Simulation summary

- amorphous InGaZnO4, O atom (bonded to 1 In, 2 Ga and 1 Zn; to 3 In and 1 Ga without the defect; 1.86 Å from the defect) at an O vacancy holding one H (charge -1; as H on metal; the missing O was bonded to 3 In and 1 Ga; nearest metals Ga at 1.5 Å, Zn at 1.9 Å, Ga at 2.2 Å, Zn at 3.2 Å and Ga at 3.3 Å): LAK on r2SCAN geometries (remark: such values missed their lab check; a learned potential made the glass; metals trap two of the electrons, and in HSE06 such forms are almost never as stable as charge +1) quadrupole coupling C_Q of ¹⁷O 4.02 MHz